Calculated properties

| Crystal | Space group | System | Method | Remark | Shortest Ga-P bond (at the Ga core) [Å] | Longest Ga-P bond (at the Ga core) [Å] | Ga-Ga bond length (at the Ga core) [Å] |
|---|---|---|---|---|---|---|---|
| Ga1 P1 | No. 216 | perfect dislocation of 60° character, Burgers vector 1/2⟨110⟩, line along ⟨110⟩, glide plane (111), core structure: glide set, with a 5/7 ring and a single period, dipole array with cores 19 Å apart | r2SCAN | not checked against measurements | 2.28 | 2.56 | 2.41 |